r2SCAN+rVV10 run on organosilicate glass (SiCOH) with one methyl group to each Si (modelled as Si22C22O33H66), reaction Si-CH3 + HCl → Si-Cl + CH4 of one molecule with one Si-CH3 bond, at one 1.84 Å bond picked for a low transition state, with the attacked Si bonded to 3 O and 1 C, and the leaving C to 3 H and 1 Si at angles of 111°, 111° and 112° to the bond (remark: the glass is a bond-switching model) finished: zero-point correction to the energy of the molecule beside the bond before it reacts (relative to the free gas and the empty glass) = 0.05 eV, zero-point correction to the transition-state energy (relative to the free gas and the empty glass) = 0.07 eV, zero-point correction to the reaction energy (from the free gas and the empty glass, with the by-product removed to the gas) = 0.07 eV
PBEsol ΔSCF on r2SCAN geometries run on zinc-blende BN, N-on-B antisite defect (NB), charge +2, atom: N with 4 N at 1.52 Å, part of the defect (remark: such values missed their lab check; less sure, as charge may have moved towards the hole) finished: core-level N 1s binding-energy shift (relative to the perfect crystal) = 7.93 eV
r2SCAN+rVV10 on rescaled PBEsol geometries run on Ru [P63/mmc, #194], (4-1-30) surface plane, miscut from (10-10), no reconstruction, short first interlayer spacing on the terrace, second-lowest-energy step-edge termination (PBEsol), minimum coordination number 5 at Ru (remark: not checked against measurements; run without spin, though a magnetic state lies lower) finished: work function = 4.48 eV [lab value: Ru (hcp, P63/mmc): work function 4.71 eV (298 K)]
r2SCAN + Boltzmann transport with a constant relaxation time run on CaCu4In [F-43m, #216], crystal structure from r2SCAN (remark: this method missed its lab check on Hall coefficients for a constant mean free path; the mean Hall coefficient's sign depends on the scattering that is assumed) finished: ordinary weak-field Hall coefficient at 295 K (negative if electron-like) = -0.082 ×10⁻¹⁰ m³/C